r2SCAN run on orthorhombic calcium zinc oxide Ca2ZnO3(100) surface [Immm], film 9.7 angstroms in thickness finished: surface energy = 1.52 J/m²
PBEsol run on orthorhombic niobium vanadium nitride NbVN2(100) surface [Imm2], film 8.5 angstroms in thickness finished: surface energy = 3.20 J/m²